DFT results

crystal & space group & system & method & remark & result \\
\hline
Cu5Al & P-62m & - & vdW-DF3-opt2 & doubtful: it includes the strain energy of another functional's geometry & heat of formation -0.13 eV per atom \\
Pt9AgCu2 & P4/mmm & Ag_{Cu}[0], 48-atom supercell & DFT-PBEsol & - & DOS within ~0.4 eV of EF 0.845 states/eV per atom \\